Computed values

an isolated GaN(10-10) slab of 6 cation planes built from the P6_3mc wurtzite phase (unpassivated slab, 2×1 in-plane supercell, 1 Sc in place of Ga per 33 Å², dopants in the outermost cation plane) was studied in r²SCAN on r²SCAN+rVV10 geometries (remark: the same calculation in r2SCAN+rVV10 missed its lab check), where its segregation energy from the film center, negative if favorable equals -0.384 eV per Sc.